{"formula": "Co(0001) (clean surface)", "case": "surface Co atom (bonded to H and 9 Co, and to O of the adsorbate; 0.1 Å above the adsorbate-free surface's top heavy atom) beside the adsorbed product of the step H2O → OH* + H* (H2O dissociates at a bond to H), coverage 1.19 × 10¹⁴ cm⁻²", "xc": "RPBE ΔSCF on r2SCAN+rVV10 geometries", "remark": "its calibration, in a metal, may not carry over; the product may have lower forms; about the mean of a spin-split line", "core-level Co 2p3/2 binding energy (from the Fermi level, calibrated to one measured line) [eV]": 778.13}